First-principles data

We ran r2SCAN+rVV10 on the AgPdSi$_{2}$Sr (100) surface in I$\bar{4}$m2, No. 119 (8.7 Å film) and found that its vacuum work function is 3.83 eV.
We ran PBEsol on a neutral Ag vacancy defect (Va$_{Ag}$) (2-fold site) in Ag$_{3}$F$_{8}$V in C222, No. 21 (36-atom cell) and found that its avg. 1NN radial relaxation around the defect (+ outward, − inward) is 0.018 Å and its maximum change in position of a host atom is 0.677 Å.